According to r²SCAN, a N–vacancy defect pair (N(As)–V(As)) in GaAs (charge +3, Cs symmetry, local vibrational mode: the highest of 3, mainly a stretch of Ga-N) has a harmonic ¹⁴N → ¹⁵N isotope shift for the defect N atom of -16.5 cm^-1.
At the HSE level, Pt replacing Ti in tetragonal SrTiO₃ [I4/mcm] (charge +1, spin 1/2, about C1 symmetry, nucleus: O with 1 Pt at 1.93 Å, 1 Ti at 2.07 Å and 3 Sr at 2.64 to 2.78 Å, 1.93 Å from the atom with the most spin) (remark: some of the distortion may be the host's own) shows a principal component of A(¹⁷O) with the smallest absolute value of 11.8 MHz, a ¹⁷O HFC principal value Aii (second largest in magnitude) of 12.7 MHz, a ¹⁷O A-tensor eigenvalue of largest magnitude of -55.8 MHz and a core-polarisation term of the isotropic ¹⁷O HFCC of 18.6 MHz.
At the r2SCAN with semicore states level, an O atom (bonded to 1 In and 2 Ga at 1.82 to 2.13 Å) in a-InGaZnO₄ (cooling rate 3 K/ps) (no defects, quench #6) (remark: such values missed their lab check; a learned potential made the glass) shows a C_Q(¹⁷O) of 5.98 MHz.
According to r²SCAN, an In atom (bonded to 4 O; to 6 O without the defect; 2.64 Å from the defect) at an O vacancy with two H 4.1 and 4.2 Å away (charge 0; as two H on metals; the missing O was bonded to 4 In; the metals nearest to the vacant site are In at 2.3 Å, In at 2.6 Å, In at 2.6 Å, In at 2.8 Å and Zn at 3.0 Å) in a-InZnO (In:Zn = 1:2) (remark: such values missed their lab check, which had only other elements; a learned potential made the glass) has a C_Q(¹¹⁵In) of 240 MHz and an asymmetry parameter of the nuclear quadrupole interaction of 0.51.
According to r2SCAN on HSE06 geometries, Ru replacing Zr in monoclinic ZrO₂ [P2₁/c] (charge -3, spin 1/2, about C1 symmetry, nucleus: Ru with 4 O at 1.98 to 2.13 Å and 2 Zr at 2.68 to 2.79 Å, part of the defect and with the most spin) (remark: transition-metal guests' couplings missed their lab check; this charge is never the stable one; the orbital term is left out, and may be large) has an isotropic HFCC of ¹⁰¹Ru of 52.4 MHz and a dipolar hyperfine coupling T of ruthenium-101 (A∥ = a_iso + 2T) of 29.0 MHz.
At the r²SCAN level, interstitial O next to interstitial O in cubic Y2O3 [Ia-3] (charge 0, C1 symmetry, local vibrational mode: the highest of 2, mainly a stretch of O-O) (remark: its lab check passed, but had no case like this) shows a change in harmonic vibrational wavenumber when oxygen-18 replaces both oxygen-16 atoms of the defect of -21.1 cm^-1 and a Δω_harm (¹⁶O → ¹⁸O, one O at 1.47 Å from the defect O) of -31.6 cm^-1.
According to PBEsol on rescaled r2SCAN geometries, cleavage on the (10-10) plane of HfB₂ [P6/mmm] (AlB₂ prototype, non-planar (stepped) fracture path, in-plane cell vectors 4.69 and 4.69 Å at 96°) (remark: not checked against measurements; may be of another magnetic state) has a relaxed work of separation W_sep for the lowest-energy structure found with r2SCAN (both surfaces combined) of 8.10 J m-2.
At the r²SCAN level, an O atom (bonded to 3 Ga; 3.78 Å from the defect) at an O vacancy holding one H (charge +1; as H on metal; the missing O was bonded to 1 In and 3 Ga; nearest metals Ga at 1.9 Å, Ga at 2.1 Å, Ga at 2.5 Å, In at 2.5 Å and Ga at 3.2 Å) in amorphous InGaZnO_x (In/Ga/Zn molar ratio 1/4/1) (remark: such values missed their lab check; a learned potential made the glass) shows a C_Q(¹⁷O) of 4.56 MHz and an asymmetry parameter of the nuclear quadrupole interaction of 0.74.
At the r2SCAN+rVV10//rev-vdW-DF2 level, the Ir(CH₂CHCH) adsorbate on Ir(100) (remark: the same calculation in rev-vdW-DF2 missed its lab check) shows a formation energy relative to Ir(s), CH₄(g) and H₂(g) of 2.61 eV.
At the r2SCAN ΔSCF on r2SCAN+rVV10 geometries level, a C atom (bonded to 2 H, N and C; C-N 1.46 Å, C-C 1.53 Å; one of 2 alike) of intact adsorbed Hf(NEt2)4 on uncovered (110) face of molybdenum (adsorbed at a surface density of 0.65 × 10¹⁴ per cm²) (remark: not checked against measurements) shows an initial-state part of the C 1s shift (relative to C bonded to 2 H, N and C in gaseous Hf(NEt2)4, a mean over 8 such atoms, after adding the adsorbate-free surface's work function) of 1.40 eV.
At the r2SCAN with semicore states level, an In atom (bonded to 6 O at 2.03 to 2.55 Å) in a-InZnO (In:Zn = 5:1) (no defects, quench #3) (remark: such values missed their lab check, which had only other elements; a learned potential made the glass) shows a C_Q(¹¹⁵In) of -253 MHz.
According to r²SCAN, a Si dangling bond (backed by three O) near the interface of SiO2 on Si(001) under 1.5% biaxial compression (3.6 Å into the amorphous SiO2 from interface 2, total charge 0, reaction: Si• + H2 → Si-H + H) (remark: one path at one site in one model; the same calculation in HSE06 missed its lab check) has an energy barrier from the initial state to the transition state of 0.46 eV, an activation energy of the reverse reaction of 0.07 eV and an energy of reaction (final minus initial state) of 0.38 eV.
At the r2SCAN+rVV10 level, an isolated slab with 6 metal-atom layers built from bulk P42/nmc ZrO₂ in the (101) orientation (hkl for a, b, c = 3.6, 3.6, 5.2 Å, (1×2) lateral supercell, no adsorbates, 2 La_Zr and 1 V_O in each 91 Å² surface cell, dopants in cation layer 1) (remark: not checked against measurements; the k-mesh can miss a band edge) shows a vacuum level on the side nearer the dopants minus the valence band edge energy of 6.66 eV, a VBM depth below the far-side vacuum level of 7.33 eV, a χ (dopant-side surface) of 2.15 eV, an electron affinity of the far surface of 2.82 eV and a calculated energy gap (counting any surface states) of 4.5 eV.
According to PBE0-D3(BJ)/SMD//B3LYP-D4, aqueous H₂O₂/F⁻ oxidation of the Si-Ge bond in a Si(OH)₃-GeH₃ cluster representing SiGe (multi-step oxidation pathway, 3 extra explicit waters, 1 mol L⁻¹ pre-associated etchant) (remark: this method missed its lab check) has a ΔG of the product complex vs. separated reactants (25 °C) of -457.5 kJ mol⁻¹.
According to HSE, a Cd–F defect pair (Cd(Ga)–Fᵢ) in GaN (charge -1, spin 1/2, about C1 symmetry, nucleus: Ga with 4 N at 1.88 to 1.95 Å, 1.88 Å from the atom with the most spin) (remark: the isotropic part lacks core polarization) has a ⁶⁹Ga principal hyperfine coupling constant (smallest in magnitude) of -107 MHz, a ⁶⁹Ga principal hyperfine coupling constant (second largest in magnitude) of -124 MHz and a largest-magnitude principal value of the ⁶⁹Ga hyperfine tensor of -126 MHz.
At the HSE06 on r2SCAN geometries level, an O atom (bonded to 2 In and 1 Zn; 1.70 Å from the defect) at interstitial H (charge -1; as a hydroxyl; nearest metals Ga at 2.3 Å, Zn at 2.4 Å, In at 2.9 Å, Zn at 3.1 Å and In at 3.3 Å) in amorphous InGaZnO_x (In/Ga/Zn molar ratio 2/1/2) (remark: such values missed their lab check; a learned potential made the glass; the structure isn't a minimum in HSE06; metals trap two of the electrons, and in HSE06 such forms are almost never as stable as charge +1; includes a lasting rearrangement of the glass; the sign means little, as η is near 1) shows a C_Q(¹⁷O) of 3.91 MHz.